First-principles data

Br2CsF2Rb [Cmcm, no. 63] by optB86b-vdW (remark: doubtful: it includes the strain energy of another functional's geometry) => E_mix (ref. RbBrF and CsBrF, both I4/mmm) 7.580 meV per atom